Computed values

Crystal  Space group  Method  Result
B4ReY  Pbam  time-dependent r2SCAN  main peak of electron energy loss by TDDFT 21.8 eV
alpha-ZrNI  Pmmn  HSE  theoretical band gap 2.16 eV
Na2Te3  Immm  r2SCAN+rVV10  volume 30.4 Å³/atom
HgPd3Tl2  P6/mmm  phonons alone in r2SCAN, at 300 K  mean free path of electrons at 300 K in r2SCAN 11.0 nm
Ag2KPS4  I-42m  r²SCAN  density 3.79 g/cm³; energy above competing phases -19 meV/atom; cohesive energy 3.32 eV/atom
CaGaSnH  P3m1  r2SCAN with spin-orbit coupling  spin splitting at the conduction edge in r2SCAN 15 meV; spin splitting at the valence edge in r2SCAN 0.000 meV; Rashba coefficient of the valence edge in r2SCAN 0.01 eV Å; valley splitting of the valence edge in r2SCAN 0.000 meV
Ge2LaOsTc  I-4m2  r2SCAN+rVV10  field gradient Vzz at La -20.14 10²¹ V/m²; asymmetry η of the gradient at La 0.00; frequency of ¹³⁹La's highest NQR line 21.50 MHz
AgBiLi6O6  R-3m  r²SCAN  magnetic moment 0.00 μB/atom